Task: estimate the ωB97M-V/SMD//B3LYP-D4 with 12 explicit outer waters and a learned potential's vibrations result for the aqueous conversion of [CeCl2(OH)(H2O)4]⁺ (capped trigonal prismatic, singlet) to [CeCl2(OH)(H2O)5]⁺ (dodecahedral, singlet) (balanced by liquid water) (remark: not checked against measurements; unsure by about 10 kJ/mol).
Answer: standard Gibbs free energy change at 25 °C 12.0 kJ mol⁻¹

Q: What does harmonic transition-state theory on RPBE//rev-vdW-DF2 give for Al/Ru-terminated RuAl(110): AlH2(N(CH3)2)* -> AlH2* + N(CH3)2*?
A: The decadic logarithm of the forward rate coefficient in s⁻¹ at 200 °C is -5.8, the decadic logarithm of the forward rate coefficient in s⁻¹ at 300 °C is -2.8, the decadic logarithm of the forward rate coefficient in s⁻¹ at 400 °C is -0.8, the log10 kb (s⁻¹ per site, unit coverages) at 300 °C is 10.6 and the log10 of the reaction probability per gas-surface collision at 300 °C is 0.0.

Q: What does HSE06 give for C on Si's site next to interstitial F in α-quartz SiO2 (P3221) (net spin 1 μB at charge -2 and 0 μB at charge -3) (remark: it has rearranged away from the named sites; the pair isn't bound at some charges; an unsure charge correction; one vibration describes it poorly; from an extrapolated curve; such values missed their lab check)?
A: The Huang–Rhys factor in charge state -3, starting from the geometry of charge state -2 is 74.

Task: estimate the transition-state theory on HSE06-D3(BJ)//r2SCAN+rVV10 result for the reaction SiH2Cl* → SiH2* + Cl* (decomposition of an adsorbed fragment; the group's Cl moves to a surface Ge atom that is three or more bonds from its site, and its Si atom bonds to a surface Ge atom that is two bonds from its site) at the two atoms of one dimer (Ge-SiH2Cl and Sn-Cl) on otherwise clean Ge(001)-2×1 (2.56 nm² cell) (remark: r2SCAN+rVV10 missed its lab check on barriers; a higher saddle may lie on the way; a lower path may exist; a state with two lone dangling bonds may have a lower, spin-polarized form; other bonds change too; the reference surface relaxed to a lower form).
Answer: log10 of the rate coefficient for crossing the barrier, in s⁻¹, at 300 °C -0.6, log10 of the rate coefficient for crossing the barrier, in s⁻¹, at 400 °C 1.3 and log10 of the rate coefficient for crossing the barrier, in s⁻¹, at 500 °C 2.7

Q: What does PBEsol (partly with r2SCAN force constants) + T-matrix and Boltzmann transport give for substitutional Co on the In site in cubic In2O3 (S6-symmetric In site, charge +1, 1 unpaired electron, no free-carrier scattering, 1e20 defects/cm³) (remark: the same calculation in r2SCAN missed its lab check on dopants that give free carriers; the defect's scattering is probably a little low; leaves out scattering by the defect's spin or reorientation; the change in the bonds probably reaches beyond the atoms calculated; sensitive to a small gap between the defect's levels)?
A: The κph at T = 200 K is 19.9 W m-1 K-1, the κph at T = 400 K is 8.78 W m-1 K-1 and the κph at T = 600 K is 5.89 W m-1 K-1.

Task: estimate the HSE06-D3//r2SCAN+rVV10 result for SiH2(NEt2)2 adsorbed on fluorinated β-Ga2O3(010), with 2.9 terminal F and 8.7 bridging F per nm² (coverage 0.49 per nm², intact) (remark: not checked against measurements; the surface is metastable, as it has a lower form).
Answer: adsorption energy (negative if bound) -2.13 eV

Q: What does optB88-vdW//rev-vdW-DF2 give for the elementary step Si2H6(ads) + Cl(ads) → SiH3SiH2(ads) + HCl(ads) on Si-terminated NiSi2(111) at a precoverage of 8.7 Cl nm⁻² (1.15 nm² cell) (remark: the same calculation in rev-vdW-DF2 missed its lab check on clean surfaces' barriers; the barrier may be too high, as the path starts above the reactants' lowest state; the surface itself rearranges; the layer rearranges into a higher form than its reference, and a lower one may exist; a lower path, on which other bonds change too, may exist)?
A: The transition-state energy relative to that on the clean surface, both referenced to the gas phase is 2.56 eV.

Task: estimate the DD-r2SCAN result for substitutional Cu on the Al site in rhombohedral perovskite LaAlO3 (net spin 1 μB at charge +1 and 2 μB at charge 0) (remark: from an extrapolated curve; such barriers missed their lab check, and real ones can be far lower).
Answer: hole capture barrier Eb (classical, CCD, initial charge state q = 0) 0.04 eV and non-radiative hole-capture barrier by Marcus theory, starting from charge state 0 0.06 eV

Q: What does r2SCAN molecular dynamics give for the recoil ejection of TiF from the surface of TiN (100) (bare starting surface, added fluorine coverage 8.4 nm⁻²) (kick along the outward normal to the group TiF as a whole, which has 5 Ti-N bonds to the surface and whose Ti lies 1.77 Å below the highest atom, 0.71 nm² cell at 0 K, one trajectory after a recoil of 10.97 eV)?
A: The perpendicular kinetic energy E⊥ of TiF at 9.38 fs is 10.23 eV, the perpendicular kinetic energy E⊥ of TiF at 19.57 fs is 8.49 eV, the perpendicular kinetic energy E⊥ of TiF at 30.59 fs is 6.50 eV, the perpendicular kinetic energy E⊥ of TiF at 43.28 fs is 5.10 eV, the perpendicular kinetic energy E⊥ of TiF at 55.18 fs is 4.49 eV and the perpendicular kinetic energy E⊥ of TiF at 70.03 fs is 4.04 eV.

Task: estimate the DD-r2SCAN result for a N substitutional adjacent to C at an interstitial site in Si (net spin 0 μB at charge +1 and 1 μB at charge 0) (remark: such values missed their lab check).
Answer: Franck–Condon shift dFC in charge state +1, from the geometry of charge state 0 0.24 eV, Huang–Rhys factor in charge state +1, starting from the geometry of charge state 0 9.3, effective phonon energy at charge +1, +1/0 configuration coordinate 26 meV, Franck–Condon shift dFC in charge state 0, from the geometry of charge state +1 0.17 eV, Huang–Rhys factor in charge state 0, starting from the geometry of charge state +1 5.7 and effective phonon energy at charge 0, +1/0 configuration coordinate 31 meV

Q: What does LDA give for cubic zinc-blende AlN with 4.17% of the cations substituted by Ca and 4.17% by Ge (stress-free, one quasi-random Al44Ca2Ge2N48 cell) (remark: not checked against measurements)?
A: The a-axis lattice constant is 4.378 angstrom.

Q: What does r2SCAN on HSE06 geometries give for Sb on Hf's site in HfZrO4 (Pc) (polar orthorhombic phase, Hf and Zr in alternate (001) planes, charge 0, spin 1/2, about C1 symmetry, nucleus: Hf with 7 O at 2.06 to 2.26 Å, 3.69 Å from the atom with the most spin) (remark: this charge is never the stable one; the isotropic part lacks core polarization)?
A: The ¹⁷⁷Hf isotropic hyperfine parameter a_iso is 3.74 MHz and the ¹⁷⁷Hf anisotropic hyperfine parameter b (A∥ = a + 2b) is 0.61 MHz.